Calculated properties

- amorphous InGaZnO4 (cooled at 270 K/ps), O atom (bonded to 2 Ga and 1 Zn at 1.84 to 1.91 Å), defect-free, quenched sample 3: LAK on r2SCAN geometries (remark: such values missed their lab check; a learned potential made the glass) ¹⁷O C_Q 4.25 MHz